Simulation summary

## InP(001)-(2×2), H-covered, neutral B atom on In's site, one H adsorbed on each dimer, 1.39 nm² slab cell
rev-vdW-DF2//r2SCAN+rVV10 results
remark: r2SCAN+rVV10 missed its lab check
segregation energy from the tenth atomic layer to the second atomic layer (negative if favourable): -0.22 eV
segregation energy from the tenth atomic layer to the fourth atomic layer (negative if favourable): -0.58 eV
segregation energy from the tenth atomic layer to the sixth atomic layer (negative if favourable): -0.03 eV
segregation energy from the tenth atomic layer to the eighth atomic layer (negative if favourable): -0.17 eV